ZnZrF6 (space group R-3) by r2SCAN → ⟨V<sub>Bader</sub>⟩(Zn) 8.4 Å^3, ⟨V<sub>Bader</sub>⟩(Zr) 9.9 Å^3, ⟨V<sub>Bader</sub>⟩(F) 15.9 Å^3
SrCoZn<sub>2</sub>Ga (space group No. 123) by r2SCAN → average Bader charge of Sr 1.37 e, average Bader charge of Co -0.67 e, average Bader charge of Zn -0.21 e, average Bader charge of Ga -0.26 e
Sc<sub>6</sub>MnGa<sub>5</sub> (space group No. 71) by r2SCAN → Sc–Ga nearest-neighbor distance 2.81 Å, Sc–Mn nearest-neighbor distance 2.91 Å
AuInS<sub>2</sub> (space group No. 72) by r²SCAN+rVV10 → VBM-referenced center of mass of the occupied S 3p partial DOS -3.32 eV